First-principles data

compound & space group & theory & result \\
\hline
MgZn2SSe2 & P3m1 & GGA-PBEsol & V/N 18.1 A^3/atom \\
HgBe3S2Se2 & Pmm2 & GW (G0W0 from PBE) & computed minimum direct energy gap 2.485 eV \\
CaNiAg4 & P-6m2, hexagonal & optPBE-vdW & computed band gap 0.00 eV \\
FeOsRhGe & F-43m, cubic & r²SCAN & computed band gap 0.00 eV \\